Compound  Space group  Case  Functional  Remark  Result
GaAs  -  gallium on the arsenic site (Ga$_{\mathrm{As}}$), total magnetic moment 1 μB for q = -1 and 0 μB for q = -2  r2SCAN  such barriers missed their lab check, and real ones can be far lower  classical capture barrier from the configuration-coordinate curves (electron capture at charge -1) 0.04 eV; Marcus capture barrier (electron capture at charge -1) 0.08 eV; Marcus capture barrier (hole capture at charge -2) 0.24 eV
cristobalite-like GeSe2  I-42d  interstitial Mo  DD-RSH-CAM  -  distance from the Mo atom to its nearest neighbour, Se (charge +3) 2.58 Å; distance from the Mo atom to its nearest neighbour, Se (charge +2) 2.58 Å; distance from the Mo atom to its nearest neighbour, Se (charge +1) 2.50 Å; distance from the Mo atom to its nearest neighbour, Se (charge -3) 2.48 Å
alpha-Al$_2$O$_3$  R-3c, rhombohedral  germanium at the aluminum position (Ge$_{\mathrm{Al}}$), total magnetic moment 0 μB for q = +1 and 1 μB for q = 0  HISS  one charge is never the lowest (negative U); from an extrapolated curve; such barriers missed their lab check, and real ones can be far lower  classical capture barrier from the configuration-coordinate curves (electron capture at charge +1) 0.02 eV
rock salt Al0.67Sc0.33N with Ca on 8.33% of the cation sites and Hf on 8.33% of the cation sites  -  stress-free, one quasi-random Al24Sc16Hf4Ca4N48 cell  r2SCAN  not checked against measurements  lattice constant a 4.346 Å
Al$_7$BN$_8$  Cm, monoclinic  palladium at the boron position (Pd$_{\mathrm{B}}$), alloy with an ordered atomic arrangement  r2SCAN  this charge state isn't settled  distance from the Pd atom to its nearest neighbour, N (charge 0) 2.12 Å; displacement of the Pd atom from the lattice site (charge 0) 0.11 Å; distance from the Pd atom to its nearest neighbour, N (charge -1) 2.18 Å; displacement of the Pd atom from the lattice site (charge -1) 0.19 Å
non-crystalline In–Ga–Zn oxide with [In]:[Ga]:[Zn] = 2:1:3  -  In atom (neighbours O at 2.06, 2.09, 2.11, 2.23 and 2.23 Å; nearest metal Ga at 3.00 Å; 3.19 Å from the defect) at an O vacancy with one H 3.5 Å away (charge 0; as H on metal; the missing O was bonded to 1 Ga and 3 Zn; the metals nearest to the vacant site are Zn at 1.6 Å, Zn at 2.0 Å, Zn at 2.0 Å, Zn at 2.2 Å and Zn at 3.2 Å)  LAK on r2SCAN geometries  a learned potential made the glass; this form is never the stable one in HSE06  net s spin on the atom (in its PAW sphere) 0.001 electrons; net p spin on the atom (in its PAW sphere) 0.002 electrons; net d spin on the atom (in its PAW sphere) 0.004 electrons
HfSiO4  I41/amd  P on Si's site next to interstitial H, charge -1, spin 1/2, about C1 symmetry, nucleus: O with 1 P at 1.78 Å and 2 Hf at 2.09 to 2.23 Å, 1.78 Å from the atom with the most spin  HSE06  this charge is never the stable one  isotropic ¹⁷O hyperfine coupling a -110 MHz; axial ¹⁷O hyperfine coupling b (A∥ = a + 2b) -12.4 MHz; quadrupole coupling eQVzz/h of ¹⁷O -5.14 MHz; field-gradient asymmetry η 0.51; net spin on the atom (in its Voronoi cell) 0.096 electrons; net s spin on the atom (in its PAW sphere) 0.012 electrons
GaP  -  vanadium at the gallium position, total magnetic moment 2 μB for q = 0 and 3 μB for q = -1  DD-r2SCAN  from an extrapolated curve; such barriers missed their lab check, and real ones can be far lower  classical capture barrier from the configuration-coordinate curves (electron capture at charge 0) 0.40 eV
bare α-quartz SiO$_2$(0001) surface, its dangling bonds closed by Si–O–Si bridges, with HCl added (3.5 per nm²)  -  recoil ejection of H from the surface, 5.906 eV primary knock-on atom H in the topmost position, 1 H–O bond to the slab, directed along the normal toward vacuum, 1.44 nm² cell, 0 K, one simulation  r2SCAN molecular dynamics  -  greatest force pulling the H back 6.08 eV/Å; rise of the H at the greatest force 0.44 Å; angle of its flight from the normal (as the H comes clear) 32 degrees; kinetic energy of its lateral motion (as the H comes clear) 0.10 eV; kinetic energy of the slab (as the H comes clear) 0.08 eV; largest displacement in the slab (as the H comes clear) 0.16 Å
rock-salt PbSe  Fm-3m, cubic  carbon at the lead position (C$_{\mathrm{Pb}}$)  HSE06  -  distance from the C atom to its nearest neighbour, Se (charge +2) 1.85 Å; displacement of the C atom from the lattice site (charge +2) 1.44 Å; distance from the C atom to its nearest neighbour, Se (charge +1) 1.89 Å; displacement of the C atom from the lattice site (charge +1) 1.26 Å
MoP  P-6m2, hexagonal  tungsten diffusing by the vacancy mechanism, substitutional on the Mo site, paired with a Mo vacancy, chemical potentials limited by the elemental phases or spontaneous vacancy formation, competing compounds neglected  PBEsol on r2SCAN geometries  the same calculation in r2SCAN missed its lab check; a structure wasn't relaxed in its final electronic state; diffusion in real samples may be far faster  activation energy of diffusion with equilibrium vacancies (Mo-rich) 6.79 eV; activation energy of diffusion with equilibrium vacancies (P-rich) 5.27 eV
N dangling bond (backed by three Si) near the interface of Si3N4 on Si(111)  -  5.2 Å into the amorphous Si3N4 from interface 1, total charge 0, reaction: N-H → bare N + H on a nearby anion  HSE06  one path at one site in one model; not checked against measurements  forward barrier 0.80 eV; reverse barrier 0.51 eV; reaction energy (final less initial state) 0.29 eV
adsorbate-free β-phase Mo$_2$N(001)  -  ordered monolayer of the thiol C12H26S (R-SH → RS* + ½ H2, R = dodecyl), areal density 5.54 nm⁻², 1-molecule supercell  BEEF-vdW on rev-vdW-DF2 geometries  not checked against measurements; r2SCAN+rVV10's magnetism here may be an artefact; the uncoated surface has a lower, rebuilt form  reaction energy per molecule (from the uncoated surface and the gas, negative if favourable) -2.25 eV
amorphous In-Zn oxide (In:Zn = 5:1)  -  O atom (bonded to 4 In at 2.11 to 2.19 Å), defect-free, quenched sample 3  r2SCAN with semicore states  such values missed their lab check; a learned potential made the glass; the sign means little, as η is near 1  quadrupole coupling C_Q of ¹⁷O 1.23 MHz
reaction C2H4* → 2 CH2* on Si-terminated PtSi(011) (axes b < a < c) precovered with 15.8 Si per nm²  -  1.58 nm² surface supercell  r2SCAN+rVV10//rev-vdW-DF2  not checked against measurements; the surface itself rearranges; the layer rearranges into a higher form than its reference, and a lower one may exist; the search may have missed a lower arrangement of the layer  reaction energy (each species adsorbed separately) -0.01 eV
clean (110) face of GaSb  -  reaction SiH4(g) → SiH3* + H* (dissociative adsorption; SiH3 goes to the Ga atom and H to the Sb atom) at two bonded surface atoms (bare Ga and bare Sb), surface cell area 1.58 nm²  ωB97M-V//r2SCAN+rVV10  r2SCAN+rVV10 missed its lab check on barriers  activation barrier (from the adsorbed state) 1.47 eV; transition-state energy (relative to the separated reactants) 1.09 eV; reverse barrier 0.92 eV; overall barrier (largest rise from any state to a later one) 1.47 eV
2H-WSe$_2$  -  niobium at the tungsten position neighboring nitrogen at the selenium position (Nb$_{\mathrm{W}}$–N$_{\mathrm{Se}}$), 2H polytype, at the measured lattice, charge -1, Cs symmetry, local vibrational mode: the 2nd highest of 3  PBEsol  -  harmonic wavenumber 567 cm-1
(110)Si/SiO$_2$ structure  -  Si atom (bonded to 1 O at 1.66 Å and 3 Si at 2.32 to 2.35 Å; 4.9 Å from the defect's centre; 1.1 Å into the Si from the interface) at interstitial H (charge -1; 0.3 Å into the Si from the interface) in a stack  HSE06 ΔSCF  atoms' shifts narrowly missed their lab check; one small model of the interface; the frozen core made Si's shifts 12% too large in test molecules  core-level Si 2p binding-energy shift (relative to the same atom without the defect) -0.29 eV
gas-phase oxidative addition Ru(Me-amd)2(CO) + CH3CH2I → Ru(Me-amd)2(C2H5)I(CO)  -  Me-amd: N,N'-dimethylacetamidinate  ωB97X-D3(BJ)  the path may end in a higher isomer of the product  Hirshfeld charge on the Ru in the product 0.47 e
reaction Al(CH3)2Cl* → Al(CH3)2* + Cl* on Al-terminated γ-TiAl(110) precovered with 4.4 N(CH3)2 per nm²  -  1.37 nm² surface supercell  RPBE//rev-vdW-DF2  the saddle has no imaginary mode on a rigid slab; the layer rearranges into a higher form than its reference, and a lower one may exist; it binds differently on the clean surface  energy of the transition state less that on the clean surface, both relative to the gas 2.33 eV
short-circuited W(110)/ZrO$_2$(001)/W(110) capacitor with a polar Pca2_1 film  -  8 cation planes thick, bcc W strained to fit the film, abrupt single-domain model, polarization counted from cubic fluorite, with 1/2 O removed and 1/2 F added for each outermost cation at its top interface, polarized away from the top interface  r2SCAN+rVV10  not checked against measurements  shift of the top interface's electron barrier from the stoichiometric interface's -0.18 eV
the reaction Ti(N(CH3)2)3(Cp)* → Ti(N(CH3)2)2(Cp)* + N(CH3)2* on Si-terminated C54-TiSi2(111) precovered with 8.8 Cl per nm²  -  1.82 nm² cell  harmonic transition-state theory on optB88-vdW//rev-vdW-DF2  the same calculation in rev-vdW-DF2 missed its lab check on clean surfaces' barriers; the surface itself rearranges; the layer rearranges into a lower form than its reference; an adsorbed state may be short-lived; counts from the reactant's rearranged layer; the top may be too high, as its layer is in a higher form than the reactant's; may include a further rebuilding of the surface; may be too fast, as any rise to the separated fragments isn't counted  log10 of the forward rate constant in s⁻¹ (200 °C) -0.7; log10 of the forward rate constant in s⁻¹ (300 °C) 1.2; log10 of the forward rate constant in s⁻¹ (400 °C) 2.5
m-HfO$_2$  -  tantalum at the hafnium position neighboring barium at the hafnium position (Ta$_{\mathrm{Hf}}$–Ba$_{\mathrm{Hf}}$), charge 0, spin 1/2, about C1 symmetry, nucleus: Ba with 8 O at 2.41 to 3.28 Å, part of the defect, 4.42 Å from the atom with the most spin  HSE06  this charge is never the stable one  quadrupole coupling eQVzz/h of ¹³⁷Ba -117 MHz; field-gradient asymmetry η 0.67; net spin on the atom (in its Voronoi cell) 0.022 electrons; net s spin on the atom (in its PAW sphere) 0.002 electrons; net p spin on the atom (in its PAW sphere) 0.015 electrons; net d spin on the atom (in its PAW sphere) 0.008 electrons
reaction Si3H8* + Cl* → SiH3SiH2SiH2* + HCl* on Ni-terminated δ-Ni2Si(100) (axes b < a < c) precovered with 5.7 Cl per nm²  -  1.05 nm² surface supercell  RPBE//rev-vdW-DF2  the barrier may be too high, as the path starts above the reactants' lowest state; the layer rearranges into a higher form than its reference, and a lower one may exist; close to its periodic image, so may depend on the cell's size; the clean surface's value is doubtful  energy of the transition state less that on the clean surface, both relative to the gas 3.33 eV